First-principles data

According to r²SCAN, CaZnGe2 (P21/m) has a volume of 21 Å³/atom. According to r²SCAN, KSbBr2F4 (P42/m, #84) has a volume of 26 Å³/atom.